Computed values

With DFT-PBEsol, we obtain for the V$_\text{Pt}^{×}$ defect in trigonal CoPtF$_{6}$ [P-31c] (48-atom cell, μ$_{i}$ = μ$_{i}$(pure element)) an energy of formation of 1.35 eV.